Calculated properties

Calculations on K5NCl2 (R-3m) with optB88-vdW yield a cell volume per atom of 29.6 Å³/atom.
Calculations on ordered Cu3Sn0.5Ge0.5 (P-6m2) with r2SCAN yield a cell volume per atom of 13.2 Å³/atom.